DFT results

Calculations on the electron-induced heterolytic cleavage RuO2F → RuOF⁺ + O⁻ in the gas phase with ωB97M-V//ωB97X-D3(BJ) (remark: not checked against measurements; unsure, as CCSD(T) disagrees) yield a reaction threshold energy from thermochemistry at 0 K of 11.94 eV.
Calculations on the gas-phase dissociative electron attachment e⁻ + TiMeCl → TiMe⁻ + Cl with B2GP-PLYP-D3(BJ)//ωB97X-D3(BJ) (remark: not checked against measurements) yield a reaction threshold energy from thermochemistry at 0 K of 4.28 eV.
With PBE0-D3(BJ)//ωB97X-D3(BJ), we obtain for the gas-phase dissociative electron attachment e⁻ + MgH(tBu) → Mg(tBu) + H⁻ (remark: not checked against measurements) a reaction threshold energy from thermochemistry at 0 K of 2.06 eV.
With ωB97M-V//ωB97X-D3(BJ), we obtain for the gas-phase dissociative electron attachment e⁻ + AsHMe2 → AsMe2⁻ + H (remark: not checked against measurements) a reaction threshold energy from thermochemistry at 0 K of 2.39 eV.
With CCSD(T)//ωB97X-D3(BJ), we obtain for the gas-phase electron–RhOCl collision process yielding the RhCl⁺ fragment ion, a neutral O atom and 2 free electrons (remark: not checked against measurements; some of this molecule's thresholds have a large triples correction) a reaction threshold energy from thermochemistry at 0 K of 12.91 eV.
With r²SCAN-D4//ωB97X-D3(BJ), we obtain for the gas-phase dissociative ionization e⁻ + Ru(acac)2(CO) → Ru(acac)(CO)⁺ + acac + 2 e⁻ (acac: acetylacetonato) (remark: not checked against measurements) a reaction threshold energy from thermochemistry at 0 K of 10.96 eV.
With ωB97M-V//ωB97X-D3(BJ), we obtain for the gas-phase ion-pair process e⁻ + WO(NH2) → WO⁺ + NH2⁻ + e⁻ (remark: not checked against measurements) a reaction threshold energy from thermochemistry at 0 K of 11.24 eV.
With ωB97M-V//ωB97X-D3(BJ), we obtain for the gas-phase dissociative ionization e⁻ + EtCHO → CH3CHCHO⁺ + H + 2 e⁻ (parent molecule: propanal) a reaction threshold energy from thermochemistry at 0 K of 12.45 eV.
Calculations on the gas-phase dissociative ionization e⁻ + GeCl2(PMe3) → GeCl(PMe3) + Cl⁺ + 2 e⁻ with ωB97M-V//ωB97X-D3(BJ) (remark: not checked against measurements) yield a reaction threshold energy from thermochemistry at 0 K of 17.00 eV.
Calculations on the gas-phase ion-pair formation e⁻ + Ir(CNMe) → Ir⁺ + CNMe⁻ (as loosely held pieces) + e⁻ (CNMe: methyl isocyanide) with B2GP-PLYP-D3(BJ)//ωB97X-D3(BJ) (remark: not checked against measurements; a ground state's spin is unsure) yield a reaction threshold energy from thermochemistry at 0 K of 11.95 eV.
Calculations on the gas-phase dissociative electron attachment e⁻ + GeEt3 → GeEt2 + C2H5⁻ with PBE0-D3(BJ)//ωB97X-D3(BJ) (remark: not checked against measurements) yield a reaction threshold energy from thermochemistry at 0 K of 2.35 eV.
With ωB97M-V//ωB97X-D3(BJ), we obtain for the gas-phase ion-pair formation e⁻ + In(C5Me5)Me2 → In(C5Me5)Me⁺ + CH3⁻ + e⁻ (remark: not checked against measurements) a reaction threshold energy from thermochemistry at 0 K of 7.79 eV.
With PBE0-D3(BJ)//ωB97X-D3(BJ), we obtain for the gas-phase dissociative electron attachment e⁻ + TiEtCl → TiEt + Cl⁻ (remark: not checked against measurements) a reaction threshold energy from thermochemistry at 0 K of 1.44 eV.
Calculations on the gas-phase dissociative electron attachment e⁻ + Rh(cod) → Rh⁻ + cod (cod: 1,5-cyclooctadiene) with r²SCAN-D4//ωB97X-D3(BJ) (remark: not checked against measurements; an atom's spin-orbit lowering may be too small) yield a reaction threshold energy from thermochemistry at 0 K of 2.14 eV.
Calculations on the gas-phase dissociative electron attachment e⁻ + CpH → Cp⁻ + H (parent molecule: cyclopentadiene) with PBE0-D3(BJ)//ωB97X-D3(BJ) (remark: not checked against measurements) yield a reaction threshold energy from thermochemistry at 0 K of 1.58 eV.
Calculations on the gas-phase dissociative electron attachment e⁻ + nBuOH → nBu⁻ + OH (parent molecule: 1-butanol) with r²SCAN-D4//ωB97X-D3(BJ) (remark: not checked against measurements) yield a reaction threshold energy from thermochemistry at 0 K of 3.87 eV.
With CCSD(T)//ωB97X-D3(BJ), we obtain for the gas-phase ion-pair formation e⁻ + Al(SiH3)Cl → AlCl⁺ + SiH3⁻ + e⁻ (remark: not checked against measurements) a reaction threshold energy from thermochemistry at 0 K of 8.85 eV.
With PBE0-D3(BJ)//ωB97X-D3(BJ), we obtain for the gas-phase dissociative ionization e⁻ + PhCOOH → C7H5O2 (SMILES [O]C(=O)c1ccccc1) + H⁺ + 2 e⁻ (parent molecule: benzoic acid) a reaction threshold energy from thermochemistry at 0 K of 18.07 eV.
Calculations on the gas-phase dissociative ionization e⁻ + Ir(acac)(cod) → Ir(acac) + cod⁺ + 2 e⁻ (acac: acetylacetonato, cod: 1,5-cyclooctadiene) with B2GP-PLYP-D3(BJ)//ωB97X-D3(BJ) (remark: not checked against measurements) yield a reaction threshold energy from thermochemistry at 0 K of 14.00 eV.
With B2GP-PLYP-D3(BJ)//ωB97X-D3(BJ), we obtain for the gas-phase dissociative ionization e⁻ + FeCpH(CO) → FeH(CO)⁺ + Cp + 2 e⁻ (remark: not checked against measurements) a reaction threshold energy from thermochemistry at 0 K of 11.11 eV.
Calculations on the electron-induced heterolytic cleavage SeS2 → SeS⁺ + S⁻ in the gas phase with CCSD(T)//ωB97X-D3(BJ) (remark: not checked against measurements) yield a reaction threshold energy from thermochemistry at 0 K of 9.33 eV.
Calculations on the gas-phase ion-pair formation e⁻ + B(NMe3) → B⁻ + NMe3⁺ + e⁻ with r²SCAN-D4//ωB97X-D3(BJ) (remark: not checked against measurements) yield a reaction threshold energy from thermochemistry at 0 K of 8.00 eV.
With r²SCAN-D4//ωB97X-D3(BJ), we obtain for electron-impact cracking of HfF2(NH2) gas to HfF2⁺ + NH2 + 2e⁻ (remark: not checked against measurements) a reaction threshold energy from thermochemistry at 0 K of 12.03 eV.
With CCSD(T)//ωB97X-D3(BJ), we obtain for the electron-induced heterolytic cleavage RuH2(CO)3 → RuH(CO)3⁺ + H⁻ in the gas phase (remark: not checked against measurements) a reaction threshold energy from thermochemistry at 0 K of 9.46 eV.